Computed values

At the r2SCAN+rVV10 level, SiMe2(NMe2)2 adsorbed on fluorinated monoclinic ZrO2(-111), with 18.0 F per nm² (molecularly adsorbed at 0.75 per nm²) (remark: the surface is metastable, as it has a lower form; a bond of the surface opens) shows a shortest bond from adsorbate N to surface Zr of 2.37 Å, a largest change in Si-N bond length on adsorption of 0.079 Å, a largest change in C-N bond length on adsorption of 0.047 Å and a largest change in Si-C bond length on adsorption of -0.022 Å.